DFT results

Crystal; Case; Method; Remark; Result
exchange reaction MoO₂Cl₂(g) + AlH₃(g) → MoH(O)₂Cl(g) + AlH₂Cl(g); -; transition-state theory with Eckart tunneling on ωB97M-V//ωB97X-D3(BJ); "not checked against measurements; in ωB97M-V at 300 °C it's limited by collisions, so only an upper bound; overstated, as the saddle lies below the reactants"; "common logarithm of the high-pressure limiting rate coefficient in cm³ molecule⁻¹ s⁻¹ at 100 °C -9.4; common logarithm of the high-pressure limiting rate coefficient in cm³ molecule⁻¹ s⁻¹ at 200 °C -9.3; common logarithm of the high-pressure limiting rate coefficient in cm³ molecule⁻¹ s⁻¹ at 300 °C -9.3; common logarithm of the high-pressure limiting rate coefficient in cm³ molecule⁻¹ s⁻¹ at 400 °C -9.5"
gas-phase oxygen transfer Ir(acac)(CO) + N2O → IrO(acac)(CO) + N2; acac: acetylacetonate; transition-state theory with Eckart tunneling on PW6B95-D3(BJ)//ωB97X-D3(BJ); "the same calculation in ωB97M-V missed its lab check on rates; needs a change of spin, so may be far slower; strong spin-orbit coupling is left out"; "log10 of the HPL rate coefficient (cm³ molecule⁻¹ s⁻¹) on the singlet PES at 100 °C -17.4; log10 of the HPL rate coefficient (cm³ molecule⁻¹ s⁻¹) on the singlet PES at 200 °C -16.7; log10 of the HPL rate coefficient (cm³ molecule⁻¹ s⁻¹) on the singlet PES at 300 °C -16.2; log10 of the HPL rate coefficient (cm³ molecule⁻¹ s⁻¹) on the singlet PES at 400 °C -15.8"
homogeneous gas-phase protolytic reaction between RhCl(CO)₂ and N₂H₄ producing Rh(NH₂NH)(CO)₂ and HCl; -; transition-state theory with Eckart tunneling on ωB97M-V//ωB97X-D3(BJ); "this method missed its lab check on rates; overstated, as the saddle lies below the reactants; the pair may be trapped as a complex"; "common logarithm of the high-pressure limiting rate coefficient in cm³ molecule⁻¹ s⁻¹ at 100 °C -10.3; common logarithm of the high-pressure limiting rate coefficient in cm³ molecule⁻¹ s⁻¹ at 200 °C -10.6; common logarithm of the high-pressure limiting rate coefficient in cm³ molecule⁻¹ s⁻¹ at 300 °C -11.3; common logarithm of the high-pressure limiting rate coefficient in cm³ molecule⁻¹ s⁻¹ at 400 °C -11.9"
oxidative addition reaction W(CO)₅ + SiH₂Cl₂ → W(SiH₂Cl)Cl(CO)₅ in the gas phase; -; transition-state theory with Eckart tunneling on ωB97M-V//ωB97X-D3(BJ) (ωB97X-V for some structures); "this method missed its lab check on rates; overstated, as the saddle lies below the reactants; may be far slower at low pressure"; "common logarithm of the high-pressure limiting rate coefficient in cm³ molecule⁻¹ s⁻¹ at 100 °C -14.5; common logarithm of the high-pressure limiting rate coefficient in cm³ molecule⁻¹ s⁻¹ at 200 °C -14.6; common logarithm of the high-pressure limiting rate coefficient in cm³ molecule⁻¹ s⁻¹ at 300 °C -14.6; common logarithm of the high-pressure limiting rate coefficient in cm³ molecule⁻¹ s⁻¹ at 400 °C -14.6"
gas-phase reaction Hf(N(CH3)2)3Cp + Si(NH2)4 → Hf(NHSi(NH2)3)(N(CH3)2)2Cp + HN(CH3)2; "second reactant: a molecular model of an amino group; surface modeled: silicon nitride"; transition-state theory with Eckart tunneling on ωB97M-V//ωB97X-D3(BJ); "not checked against measurements; another of the model's groups binds in the highest saddle, which may lie too low; overstated, as the saddle lies below the reactants"; "common logarithm of the high-pressure limiting rate coefficient in cm³ molecule⁻¹ s⁻¹ at 100 °C -17.7; common logarithm of the high-pressure limiting rate coefficient in cm³ molecule⁻¹ s⁻¹ at 200 °C -17.6; common logarithm of the high-pressure limiting rate coefficient in cm³ molecule⁻¹ s⁻¹ at 300 °C -17.5; common logarithm of the high-pressure limiting rate coefficient in cm³ molecule⁻¹ s⁻¹ at 400 °C -17.3"
gas-phase oxidative addition Rh(C2H4)(acac) + CH3CH2I → Rh(C2H4)(C2H5)(acac)I; acac: acetylacetonate; transition-state theory with Eckart tunneling on ωB97M-V//ωB97X-D3(BJ); "this method missed its lab check on rates; overstated, as the saddle lies below the reactants; may be far slower at low pressure; backside and radical paths weren't searched"; "common logarithm of the high-pressure limiting rate coefficient in cm³ molecule⁻¹ s⁻¹ at 100 °C -13.5; common logarithm of the high-pressure limiting rate coefficient in cm³ molecule⁻¹ s⁻¹ at 200 °C -14.0; common logarithm of the high-pressure limiting rate coefficient in cm³ molecule⁻¹ s⁻¹ at 300 °C -14.3; common logarithm of the high-pressure limiting rate coefficient in cm³ molecule⁻¹ s⁻¹ at 400 °C -14.4"
gas-phase protolysis Ni(CH2CHCH2)Cp + N2H4 → Ni(CH2CHCH2)(NH2NH) + CpH; -; transition-state theory with Eckart tunneling on PBE0-D3(BJ)//ωB97X-D3(BJ); the same calculation in ωB97M-V missed its lab check on rates; "common logarithm of the high-pressure limiting rate coefficient in cm³ molecule⁻¹ s⁻¹ at 100 °C -27.7; common logarithm of the high-pressure limiting rate coefficient in cm³ molecule⁻¹ s⁻¹ at 200 °C -24.9; common logarithm of the high-pressure limiting rate coefficient in cm³ molecule⁻¹ s⁻¹ at 300 °C -23.0; common logarithm of the high-pressure limiting rate coefficient in cm³ molecule⁻¹ s⁻¹ at 400 °C -21.6"
gas-phase addition reaction of MoOF₄ with SiH₄ giving MoH(SiH₃O)F₄; -; transition-state theory with Eckart tunneling on CCSD(T)//ωB97X-D3(BJ); "not checked against measurements; may be far slower at low pressure; its basis overbinds saddles with such heavy atoms, so the barrier is probably too low"; "common logarithm of the high-pressure limiting rate coefficient in cm³ molecule⁻¹ s⁻¹ at 100 °C -33.2; common logarithm of the high-pressure limiting rate coefficient in cm³ molecule⁻¹ s⁻¹ at 200 °C -28.9; common logarithm of the high-pressure limiting rate coefficient in cm³ molecule⁻¹ s⁻¹ at 300 °C -26.0; common logarithm of the high-pressure limiting rate coefficient in cm³ molecule⁻¹ s⁻¹ at 400 °C -24.0"